Computed values

Compound; Space group; System; Functional; Remark; Result
ScNi2Si2; I4/mmm; constrained to the EuNi2Si2 lattice; HSE12s; -; density of electronic states g(E) within roughly 0.4 eV on either side of the Fermi level 0.457 states/eV per atom
TiNi6P4; P-6m2; -; r²SCAN-L; -; density of electronic states g(E) within roughly 0.4 eV on either side of the Fermi level 0.644 states/eV per atom
YNi2SiAs; Fmm2; -; r²SCAN+rVV10; -; density of electronic states g(E) within roughly 0.4 eV on either side of the Fermi level 0.487 states/eV per atom
Ir6Zn3ZrAl2; Immm; -; HSE06; -; "density of electronic states g(E) within roughly 0.4 eV on either side of the Fermi level 0.171 states/eV per atom; highest Γ-point phonon frequency of the simulation cell 326.8 cm^-1"
CrAu5; Pmmm; -; AM05; -; "density of electronic states g(E) within roughly 0.4 eV on either side of the Fermi level 0.416 states/eV per atom; maximum site-projected spin moment 3.657 μ_B"
Nb2Ru; Fmmm; -; PBEsol; -; "density of electronic states g(E) within roughly 0.4 eV on either side of the Fermi level 0.888 states/eV per atom; highest Γ-point phonon frequency of the simulation cell 258.7 cm^-1"
AlSn3Cu2; Fmm2; -; optB86b-vdW; -; "density of electronic states g(E) within roughly 0.4 eV on either side of the Fermi level 0.386 states/eV per atom; energy of mixing ΔE_mix (reference states: Al2Cu and Sn2Cu, both in space group I4/mcm) 59.59 meV per atom"
Sn4ZrS9Te; P3m1; -; HSE06+D3(BJ); -; "density of electronic states g(E) within roughly 0.4 eV on either side of the Fermi level 0.102 states/eV per atom; Hill-averaged shear modulus GH 24.59 GPa; Young's modulus (Voigt–Reuss–Hill average) 61.59 GPa; elastic constant C11 125.2 GPa; elastic constant C12 37.39 GPa; elastic constant C13 15.86 GPa"
Nb3W3Mo3MnFe2; Imm2; -; r²SCAN; doubtful; "density of electronic states g(E) within roughly 0.4 eV on either side of the Fermi level 0.632 states/eV per atom; spin polarisation near the Fermi level 12.72 %; highest Γ-point phonon frequency of the simulation cell 262.9 cm^-1; maximum site-projected spin moment 2.374 μ_B; energy of mixing ΔE_mix (reference states: NbWMoMn and NbWMoFe, both in space group F-43m) 0.919 meV per atom"
AlAu; P-3m1; (4,4) superlattice; HSE06; doubtful; density of electronic states g(E) within roughly 0.4 eV on either side of the Fermi level 0.267 states/eV per atom
PdRh3Co6; Amm2; -; PBEsol; -; "density of electronic states g(E) within roughly 0.4 eV on either side of the Fermi level 1.327 states/eV per atom; spin polarisation near the Fermi level -25.86 %; Hill-averaged shear modulus GH 117.7 GPa; Young's modulus (Voigt–Reuss–Hill average) 303.6 GPa; highest Γ-point phonon frequency of the simulation cell 265.9 cm^-1; maximum site-projected spin moment 1.768 μ_B"
CaNbO3; I4/mcm; -; HISS; -; "density of electronic states g(E) within roughly 0.4 eV on either side of the Fermi level 0.249 states/eV per atom; highest Γ-point phonon frequency of the simulation cell 735.3 cm^-1"
Mg3Cu3S4Te2; P3m1; -; MS0; -; density of electronic states g(E) within roughly 0.4 eV on either side of the Fermi level 0.581 states/eV per atom
LaY2Au2Zn; I4mm; -; TASK; -; density of electronic states g(E) within roughly 0.4 eV on either side of the Fermi level 0.566 states/eV per atom
MgInGa4S8; F-43m; -; HSE06; -; density of electronic states g(E) within roughly 0.4 eV on either side of the Fermi level 0.163 states/eV per atom
Y2GeS; R-3m; -; HISS; -; density of electronic states g(E) within roughly 0.4 eV on either side of the Fermi level 0.155 states/eV per atom
Cd2N2Se3S3; P1; -; r²SCAN; -; density of electronic states g(E) within roughly 0.4 eV on either side of the Fermi level 0.179 states/eV per atom
Re4CoNiSn6; Immm; -; r²SCAN; -; "density of electronic states g(E) within roughly 0.4 eV on either side of the Fermi level 0.572 states/eV per atom; highest Γ-point phonon frequency of the simulation cell 224.8 cm^-1"
Cu2SnSTe2; Cmc21; -; LDA; -; density of electronic states g(E) within roughly 0.4 eV on either side of the Fermi level 0.336 states/eV per atom
AuCuSn; Imm2; -; r²SCAN; -; "density of electronic states g(E) within roughly 0.4 eV on either side of the Fermi level 0.324 states/eV per atom; ħω_p (directional average) 7.317 eV; mean ρ0 × λ over crystal directions 10.48 10⁻¹⁶ Ω m²"
Ni3Au3Ag2; Fmm2; -; PBEsol; doubtful; "density of electronic states g(E) within roughly 0.4 eV on either side of the Fermi level 1.185 states/eV per atom; spin polarisation near the Fermi level -34.65 %; maximum site-projected spin moment 0.340 μ_B; energy of mixing ΔE_mix (reference states: Au3Ag and Ni3Ag, both in space group Pmm2) 59.20 meV per atom"
CuMg3Zn2; Amm2; -; HSE06; -; density of electronic states g(E) within roughly 0.4 eV on either side of the Fermi level 0.277 states/eV per atom
Y3PdAg2; P4/mmm; -; r²SCAN+SOC; -; density of electronic states g(E) within roughly 0.4 eV on either side of the Fermi level 0.668 states/eV per atom
YCo2Ni2Sn; Cmmm; -; LDA; -; "density of electronic states g(E) within roughly 0.4 eV on either side of the Fermi level 1.175 states/eV per atom; spin polarisation near the Fermi level -37.38 %; maximum site-projected spin moment 0.901 μ_B"